Simulation summary

| Crystal | Space group | Method | Electronic permittivity by r2SCAN |
|---|---|---|---|
| K1 O5 Te1 V1 | #2 | r2SCAN | 3.30 |
| Ba1 F4 La2 O2 | #139 | r2SCAN | 3.00 |